Simulation summary

1. tetragonal (P42/nmc) HfO2 with Gd on 6.25% of the cation sites and compensating vacancies on 1.56% of the O sites, clamped to the polar phase's (111) plane at +3% biaxial strain, in its own lowest orientation, one quasi-random Hf30Gd2O63 cell: HSE06 on r2SCAN+rVV10 geometries (remark: not checked against measurements; the tetragonal cell is distorted, and is tetragonal only on average; 4f levels left out) highest occupied level relative to that of the polar Pca2_1 film, aligned at the anions -0.04 eV, ΔEC relative to the polar Pca21 film (aligned at the anions) 0.81 eV